Simulation summary

## CaF2 (Fm-3m), interstitial B
r2SCAN with HSE06 band edges results
remark: a lower state may be missing; the host's gap may be too narrow
transition level above valence band (+1/0): 6.37 eV
transition level below conduction band (+1/0): 3.07 eV
transition level above valence band (0/-1): 7.01 eV
transition level below conduction band (0/-1): 2.44 eV

## hafnium zirconate (P1̄, No. 2), phosphorus interstitial (Pᵢ), chemically ordered alloy
G0W0@r2SCAN + r2SCAN relaxation energies results
remark: a lower state may be missing; an unsure finite-size correction; the host's gap may be too narrow; not converged with the cell's size; not checked against measurements
transition level above valence band (+5/+3): 1.83 eV

## diamond cubic elemental silicon, tellurium on a lattice site paired with a fluorine interstitial (Te(Si)–Fᵢ), most favourable atomic arrangement for each defect charge
DFT-HSE06 results
remark: one charge would lose its carrier to a band
transition level above valence band (+1/0): 1.15 eV
pressure coefficient of the transition level's height above the valence band (+1/0): -12 meV/GPa
pressure coefficient of the transition level's depth below the conduction band (+1/0): -6 meV/GPa

## 4H-carborundum, boron on the silicon site paired with fluorine on the carbon site (B(Si)–F(C)), most favourable atomic arrangement for each defect charge
DD-r2SCAN results
remark: its two charges lie on unlike sites or axes; not checked against measurements
transition level above valence band (+2/0): 1.89 eV
pressure coefficient of the transition level's height above the valence band (+2/0): 4 meV/GPa
pressure coefficient of the transition level's depth below the conduction band (+2/0): -1 meV/GPa

## an adatom of S on the Se face on free-standing monolayer MoSSe (Janus 2H)
r2SCAN+rVV10 results
remark: such values missed their lab check
transition level above valence band (0/-1): 2.03 eV
transition level below conduction band (0/-1): -0.36 eV
transition level relative to the vacuum level (0/-1): -3.85 eV

## ferroelectric orthorhombic zirconium(IV) oxide, silicon interstitial (Siᵢ)
r2SCAN with HSE06 band edges results
remark: a lower state may be missing; an unsure finite-size correction; the host's gap may be too narrow
transition level above valence band (+4/+2): 3.88 eV
transition level below conduction band (+4/+2): 1.62 eV

## monoclinic hafnium(IV) oxide, carbon on the oxygen site paired with carbon on the oxygen site (C(O)–C(O)), most favourable atomic arrangement for each defect charge
DFT-HSE06 results
remark: not checked against measurements
transition level above valence band (+2/+1): 3.54 eV
pressure coefficient of the transition level's height above the valence band (+2/+1): -10 meV/GPa
pressure coefficient of the transition level's depth below the conduction band (+2/+1): 10 meV/GPa

## rutile tin(IV) oxide, nitrogen on the oxygen site paired with nitrogen on the oxygen site (N(O)–N(O)), most favourable atomic arrangement for each defect charge
DD-r2SCAN results
remark: not checked against measurements
transition level above valence band (0/-1): 3.15 eV
pressure coefficient of the transition level's height above the valence band (0/-1): 1 meV/GPa
pressure coefficient of the transition level's depth below the conduction band (0/-1): 53 meV/GPa